First-principles data

- AgBa4Hf2Li3S10 (P1): PET-OMat-S+D3(BJ) (machine-learned potential) (remark: doubtful: the cell and its end members may not have kept one structure) energy of mixing from Ba2Li2HfS5 and Ba2Ag2HfS5 in the C2/m structure 5.525 meV/atom
- AgBa2HfLiS5 (P-1): DFT (PBEsol) (remark: doubtful: the cell and its end members may not have kept one structure) energy of mixing from Ba2Li2HfS5 and Ba2Ag2HfS5 in the C2/m structure -1.920 meV/atom